Computed values

formula & symmetry & functional & remark & calculated electronic band gap [eV] \\
\hline
Pb$_4$SSe$_2$Te & P4/mmm & HISS+SOC & doubtful: the gap is so narrow that the bands may be crossed or inverted & 0.05 \\